bixbyite indium oxide, Mg_In-Zn_In pair, charge -1, spin 1/2, on the In site with 6 O at a mean 2.18 Å and the In site with 6 O at a mean 2.19 Å, about C1 symmetry, nucleus: In with 6 O at 2.15 to 2.20 Å, 2.17 Å from the atom with the most spin
functional: r2SCAN on HSE06 geometries
remark: this charge is never the stable one; the isotropic part lacks core polarization
indium-115 isotropic HFC constant: -116 MHz
anisotropic ¹¹⁵In hyperfine interaction constant b (A∥ = a + 2b): -3.12 MHz